Computed values

| compound | case | method | remark | nearest-neighbor distance from the molecule's Cl to surface Cu [Å] | nearest-neighbor distance from the molecule's Hf to inhibitor O [Å] | z(Hf, precursor) − z(top heavy atom, undisturbed layer) [Å] | net Bader charge of the adsorbed molecule [e] |
|---|---|---|---|---|---|---|---|
| Cu(111) (clean surface) | HfCl4 adsorbed on a full inhibitor layer of methanesulfonic acid (bound by MeSO3H → CH3SO3* + ½ H2; 5.4 per nm²), less one molecule per cell,, A = 1.48 nm² per cell | r²SCAN+rVV10 | the inhibitors move aside, over an unknown barrier; the reference layer relaxed to a lower form | 2.43 | 2.10 | 0.2 | 0.02 |